[r2SCAN+rVV10] •Si≡Si_3 centre near the interface of Si(001)/SiO2/HfO2, 0.6 Å into the Si from interface 4, the lower (001) face of Si against SiO2, total charge 0, reaction: Si-H + H2O → Si-OH + H2 (remark: one path at one site in one model; an end point may not be fully relaxed; the path dips below its start; the products have a lower arrangement; not checked against measurements): energy change of the reaction (products minus reactants) = -0.17 eV
[HSE06] a regular O atom near the interface of amorphous Al2O3 on amorphous InGaZnO4, 1.6 Å into the amorphous InGaZnO4 from interface 2, total charge +1, reaction: O-H → H on another O, sought towards the channel's middle (remark: one path at one site in one model; an end point may not be fully relaxed; may include a change elsewhere in the stack; the reactants have a lower arrangement; the products have a lower arrangement; not checked against measurements): energy change of the reaction (products minus reactants) = -0.43 eV
[HISS] N DB with three Ga back bonds near the SiO2/GaN interfaces on the polar faces, 0.9 Å into the GaN from interface 2, the N face, (000-1), of GaN against SiO2, total charge 0, reaction: N• + H2 → N-H + H (remark: one path at one site in one model; not checked against measurements): energy change of the reaction (products minus reactants) = -0.48 eV
[r²SCAN] normal near-interfacial Si-Si bond in a nitrided-SiO2-on-Si structure ((001) orientation), 1.2 Å into the Si from interface 1, total charge 0, reaction: Si-Si + HCl → Si-Cl + H-Si (remark: one path at one site in one model; not checked against measurements): energy change of the reaction (products minus reactants) = 0.00 eV
[HISS] regular O site near the interface between amorphous InGaZnO4 and amorphous SiO2 on top of it, model 2, 4.2 Å into the amorphous InGaZnO4 from interface 1, total charge +1, reaction: O-H → H on another O, sought towards the channel's middle (remark: one path at one site in one model; an end point may not be fully relaxed; not checked against measurements): energy change of the reaction (products minus reactants) = -0.77 eV
[RPBE] near-interface regular In–O bond, a-Al2O3 on a-In3GaZn2O8, 3.3 Å into the amorphous In3GaZn2O8 from interface 2, total charge 0, reaction: among the atoms of In-O + HF, a step that breaks Zn-O and O-H and forms Zn-O, Zn-O and O-H (remark: one path at one site in one model; not checked against measurements): energy change of the reaction (products minus reactants) = -0.17 eV
[HSE06] C_3≡Si• defect near the interface of SiO2 on the polar faces of 4H-SiC, 0.8 Å into the 4H-SiC from interface 1, the Si face, (0001), of 4H-SiC against SiO2, total charge 0, reaction: Si-H → bare Si + H in a nearby bond (remark: one path at one site in one model; the bonds that change differ from those named; an end point may not be fully relaxed; the path dips below its end; the reactants have a lower arrangement; this method missed its lab check): energy change of the reaction (products minus reactants) = 2.14 eV
[HISS] •Ge≡Ge3 defect near the Al2O3/Ge(001) interface, 0.7 Å into the Ge from interface 1, the upper (001) face of Ge against Al2O3, total charge +1, reaction: Ge-H + H on an anion → bare Ge + H2 (remark: one path at one site in one model; the atom ends bonded to another, not bare; an end point may not be fully relaxed; the reactants have a lower arrangement; not checked against measurements): energy change of the reaction (products minus reactants) = 1.02 eV